DFT results

Formula & Space group & Case & Theory & Remark & Result & expt. \\
\hline
PdCo & - & (001) slab, around 9 Å thick, {311} surface in the parent cubic setting, substitutional Ir on the outermost Pd sites & PBEsol & - & mean nearest-neighbour distance 2.453 Å; z_max − z_min of the atomic positions 6.804 Å; shortest interatomic distance between a substituted site and the remainder of the film 2.437 Å & - \\
rhombohedral aluminum carbide & - & (11-20) face, thickness t = 8.3 Å & rev-vdW-DF2 & - & computed direct band gap 1.189 eV & - \\
silicon & C2/m & (001) face, hydrogen-terminated film, 7.9 Å thick & TPSS & - & computed band gap 1.14 eV & bulk Si (diamond structure, Fd-3m): band gap 1.1 eV (0 K) \\
PdPt3GeSi3 & Pm & As_Si center (next to 2 Pd, 4 Pt and 2 Si), (100) biaxial strain ε_∥ = +1.5% (ordered-cell indexing), 16.7% As & PBEsol & - & unit cell dimension a 5.601 Å; length of lattice vector b 3.643 Å; lattice constant c 6.086 Å; ⟨d_NN⟩ (dopant site, 8-fold coordination) 2.671 Å; per-atom volume change ΔV/V_0 1.192 % & - \\
L12 PtNi3 & - & neutral Va_Ni center, periodic cell with 32 atoms & PBE & - & density of electronic states g(E) within roughly 0.4 eV on either side of the Fermi level 1.517 states/eV per atom; near-E_F spin polarization -54.72 %; M_tot per cell 19.02 μ_B; highest spin magnetic moment among all atomic sites 0.845 μ_B & - \\
PbHgTi4C2 & P-6m2 & neutral Va_C center, periodic cell with 32 atoms & r²SCAN & - & density of electronic states g(E) within roughly 0.4 eV on either side of the Fermi level 0.516 states/eV per atom & - \\
B1 magnesium sulfide & - & (001) face, thickness t = 15.5 Å & PBEsol & - & ionisation energy 5.48 eV & - \\
cassiterite (tin dioxide) & - & neutral Va_O center, 24-atom simulation cell, Sn-rich chemical potentials & SevenNet-l3i5 (machine-learned potential) & - & formation energy 1.76 eV & - \\
β-gallium(II) sulfide & P6_3/mmc & freestanding sheet, layer count 1 & LDA & - & EA 3.89 eV & - \\
In2AsO5 & P-1 & - & PBE & - & G_H 38.96 GPa; Young's modulus E in the Hill approximation 99.42 GPa; ω_max(Γ) of the simulation cell 796.6 1/cm; Poisson's ratio (Voigt–Reuss–Hill average) 0.276; longitudinal sound speed in the polycrystalline material 4.686 km/s; polycrystalline transverse sound velocity 2.607 km/s & - \\
potassium hexafluoroarsenate & R-3 & (11-20) face, thickness t = 7.4 Å & PBEsol & - & γ_surf 0.06 J m⁻² & - \\
C11b tungsten disilicide & - & (101) face, thickness t = 8.9 Å & PBEsol & - & computed band gap 0.00 eV & WSi2 (hexagonal, P6222): band gap 0.4 eV (film, resistivity vs temperature) \\
ReHfS2Te2 & Imm2 & (110) face, thickness t = 5.3 Å & WC & - & computed direct band gap 0.513 eV & - \\
ZrHfN2 & R-3m & neutral Hf_Zr center, periodic cell with 28 atoms & r²SCAN & - & mean outward relaxation of the nearest neighbours around the defect -0.051 Å; largest atomic shift in the host crystal 0.051 Å & - \\
Al4CuPt & I422 & (100) face, thickness t = 6.1 Å & PET-OMAD-S (machine-learned potential) & - & γ_surf 1.48 J m⁻² & - \\
GeSn3Si2N8 & C2 & neutral Si_Sn center (site 2 of 2), periodic cell with 28 atoms & HSE06 & - & computed max. energy gap near E_F 2.590 eV; computed HOMO-LUMO energy gap ΔE_HL 2.590 eV & - \\
MoWSi4 & P4/mmm & (110) face, thickness t = 4.5 Å & LDA & - & mean nearest-neighbour distance 2.503 Å; slab thickness d between the centres of the outermost atoms 2.592 Å; shortest interatomic distance 2.486 Å & - \\
Ni3Pd3Rb4S8 & C2 & Cr_Ni center (site 3 of 3), 1 in every 6 substituted & r²SCAN & - & computed max. energy gap near E_F 0.718 eV; computed HOMO-LUMO energy gap ΔE_HL 0.718 eV & - \\
VCrS4 & P-6m2 & - & LDA & - & density of electronic states g(E) within roughly 0.4 eV on either side of the Fermi level 0.414 states/eV per atom; highest spin magnetic moment among all atomic sites 0.003 μ_B & - \\
MoSi2-type AlAu2 & - & (110) face, thickness t = 4.7 Å & LDA & - & work function Φ 5.13 eV & - \\
Zn4S3Se & P3m1 & neutral Zn vacancy (site 4 of 4), 32-atom cell & PBE+D3 & doubtful: the moment doesn't fit the electron count, so bands are partly filled on this k-mesh & M_tot per cell 0.590 μ_B; highest spin magnetic moment among all atomic sites 0.095 μ_B & - \\
ZnMgO2 & R-3m & neutral Va_O center, vs. pure elements, 64 atoms/cell & SevenNet-l3i5 (machine-learned potential) & - & formation energy 5.10 eV & - \\
NiCo2Fe & P4/mmm & (110) face, thickness t = 5.2 Å & LDA & - & work function Φ 4.79 eV & - \\
HfSi3O8 & C2 & neutral O vacancy (site 2 of 4), 24-atom cell, from the pure elements & MACE-MPA-0 (machine-learned potential) & - & formation energy 5.77 eV & - \\
Pt3TeSe5 & P3m1 & - & rev-vdW-DF2 & - & heat of formation -0.34 eV/atom & - \\
SnHfS2Se2 & P2/m & - & LDA & doubtful & density of electronic states g(E) within roughly 0.2 eV on either side of the Fermi level 0.176 states/eV per atom & - \\
indium monoselenide & R3m & freestanding sheet, 3 layers thick & LDA & - & ionisation energy 5.55 eV & - \\
MoTiN2 & P6_3/mmc & (11-20) face, thickness t = 5.7 Å & PBE & - & computed band gap 0.00 eV & - \\
Ga8Te3SeS4 & - & freestanding sheet & vdW-DF & doubtful & ionisation energy 5.45 eV & - \\
InAl3P4 & P-43m & neutral Li_i center, vs. pure elements, 32 atoms/cell & r²SCAN & doubtful: it includes the strain energy of another functional's geometry & formation energy 0.61 eV & - \\
In3P2As & P3m1 & neutral Va_In center (next to 1 As and 3 P), vs. pure elements, 24 atoms/cell & PBEsol & doubtful & formation energy 3.76 eV & - \\
InGaTe2 & R-3m & (11-20) surface, 6.4 Å film & r²SCAN & - & density of electronic states g(E) within roughly 0.2 eV on either side of the Fermi level 0.255 states/eV per atom & - \\